Computed values

gas-phase reaction Sb(NHMe)3 → SbH(NHMe)2 + HN=CH2 by ωB97M(2)//PBE0-D3(BJ) (remark: not checked against measurements) → ΔrH(298 K) 120.6 kJ mol⁻¹
amorphous SiO2 with 4.1 OH per nm², reaction [C2H3O2]* + Mo(C6H6)2 → [C2H3O2]Mo(C6H6)* + C6H6 at a full inhibitor layer of acetic acid (bound by AcOH + OH* → C2H3O2* + H2O; 3.4 per nm²), less one molecule per cell,, 1.45 nm² cell by r2SCAN+rVV10 (remark: not checked against measurements; a structure isn't fully relaxed; from a constrained structure, not a true saddle; one patch of a glass that a learned potential made; the slab has a lower form) → TS energy relative to separated reactants 1.20 eV
periodic bulk crystal of CoCl₂ in R-3m, etch reaction CoCl2(s) + 2 H2(g) → CoH2(g) + 2 HCl(g) by HSE06-D3(BJ)//r2SCAN+rVV10 (remark: only r2SCAN+rVV10 has a lab check's verdict) → ΔE_rxn per atom removed (overall reaction) 5.49 eV
Au in Fm-3m, B interstitial defect (Bᵢ), in the lowest form on its migration path by GGA-PBEsol (remark: this method missed its lab check) → defect relaxation volume 9.6 Å^3
RuTi in Pm-3m, interstitial H diffusion, at the highest saddle for diffusion in three dimensions, H next to 1 Ru and 2 Ti by r²SCAN → q_Bader(H) -0.46 e, Bader atomic volume of hydrogen 3.5 Å^3
HI adsorbed on Al-terminated RuAl(100) by rev-vdW-DF2 → d(I–H) in the adsorbate 1.68 angstrom
RuSi in Pm-3m, F migration by the interstitial mechanism by r2SCAN+rVV10 + harmonic transition-state theory on rescaled r2SCAN geometries and vibrations (remark: not checked against measurements; most of the impurity would be trapped at vacancies, so a measured diffusivity would be lower) → log10 of the diffusion coefficient in m²/s at 100 °C -16.5, log10 of the diffusion coefficient in m²/s at 400 °C -12.1, log10 of the diffusion coefficient in m²/s at 800 °C -10.1, diffusion activation energy Q (from the slope of the Arrhenius plot at 400 °C) 0.73 eV, log₁₀ of the diffusivity prefactor in m²/s at 400 °C -6.7
GaN in P6₃mc, wurtzite structure, in biaxial tension in (10-10), equal strains in the plane, free along its normal by RPBE (remark: not checked against measurements; in r2SCAN an instability sets in before the peak) → ideal biaxial tensile strength σid (first peak in true stress) 26.6 GPa, biaxial engineering strain at peak stress 14.9 %
gas-phase reaction Ta(SiMe3)F4 → TaF4 + SiMe3 by a collision-limit estimate on r2SCAN-D4//PBE0-D3(BJ) (remark: not checked against measurements) → upper-limit estimate of log10(k∞ / s⁻¹) at T = 200 °C -6.6, upper-limit estimate of log10(k∞ / s⁻¹) at T = 300 °C -2.1, upper-limit estimate of log10(k∞ / s⁻¹) at T = 400 °C 1.0
YNiGa₂ in Cmcm, r2SCAN structure, axes a < c < b by r2SCAN + SOC → average Fermi velocity 5.75 ×10⁵ m/s
gaseous W(vinyl)Cl4, name: tetrachloro(vinyl)tungsten by ωB97M-V//ωB97X-D3(BJ) (remark: not checked against measurements) → first adiabatic ionization energy 8.32 eV
porous carbon-doped oxide (SiCOH) with a methyl-to-silicon ratio of 2:3 (Si₂₇C₁₈O₄₅H₅₄ supercell), reaction Si-CH3 + H2O → Si-OH + CH4 of one molecule with one Si-CH3 bond, at one 1.84 Å bond picked as typical, with the attacked Si bonded to 3 O and 1 C, and the leaving C to 3 H and 1 Si at angles of 111°, 111° and 111° to the bond, in the product by r2SCAN+rVV10 (remark: the glass is a bond-switching model) → Bader effective charge of the Si being attacked 3.25 e, Bader charge of the oxygen from the molecule -1.47 e
clean (111) surface of iridium, O atom (bonded to C) of intact adsorbed CoCp(CO)2, coverage 0.98 per nm² by RPBE ΔSCF on r2SCAN+rVV10 geometries (remark: its lab check passed, but had no case like this; partly dissociated, with a bond stretched by over 18%; at best metastable, as a reacted form is lower) → O 1s XPS peak position on a Fermi-referenced binding-energy scale calibrated with one measured line 531.18 eV
interstitial N in the subsurface of Si-terminated TaSi₂(10-12), 1.0 N atoms/nm², most stable site 2.15 to 4.3 Å deep by rev-vdW-DF2 → ν_min(N) (lowest of 3 modes, fixed host) 343 cm-1, middle of the three vibrational frequencies of N (host atoms fixed) 365 cm-1, N local vibrational mode (LVM) frequency, highest of three, host frozen 691 cm-1
SiO2 on the polar faces of 4H-SiC (model 3), Si atom (bonded to 4 C at 1.80 to 1.92 Å; 1.8 Å from the defect's centre; 1.3 Å into the 4H-SiC from the interface at the C face (000-1) of 4H-SiC) at a C dangling bond (backed by three Si) (charge -1; 0.7 Å into the 4H-SiC from the interface at the C face (000-1) of 4H-SiC) in a stack by HSE06 ΔSCF (remark: atoms' shifts narrowly missed their lab check; one small model of the interface; the frozen core made Si's shifts 12% too large in test molecules) → Si 2p BE shift (reference: mean peak position inside defect-free 4H-SiC) -0.80 eV
LiRuGa2 in Fm-3m, r2SCAN structure by PBEsol + Boltzmann transport with a constant mean free path (remark: not checked against measurements) → three-axis average of the transverse orbital MR at a field-mean free path product of 100 T nm 0.41 %, three-axis average of the transverse orbital MR at a field-mean free path product of 1000 T nm 17 %, longitudinal orbital magnetoresistance Δρ/ρ at Bℓ = 100 T nm, averaged over three axes 0.21 %, longitudinal orbital magnetoresistance Δρ/ρ at Bℓ = 1000 T nm, averaged over three axes 7.4 %